DFT results

[r2SCAN+rVV10] CuCa2 in Pnma, no. 62: mean on site force constant (Ca) = 46 N/m, mean on site force constant (Cu) = 59 N/m
[r2SCAN+rVV10] C14H14Cu2I2N4 in P-1, no. 2: mean on site force constant (Cu) = 97 N/m, mean on site force constant (C) = 799 N/m, mean on site force constant (N) = 632 N/m, mean on site force constant (H) = 226 N/m, mean on site force constant (I) = 44 N/m
[r2SCAN meta-GGA] RuGa2Sr6O12 in C2/m, no. 12: mean on site force constant (Sr) = 108 N/m, mean on site force constant (Ga) = 256 N/m, mean on site force constant (Ru) = 631 N/m, mean on site force constant (O) = 157 N/m
[r2SCAN meta-GGA] ZrMg6S8 in Fm-3m, no. 225: mean on site force constant (Mg) = 72 N/m, mean on site force constant (Zr) = 180 N/m, mean on site force constant (S) = 112 N/m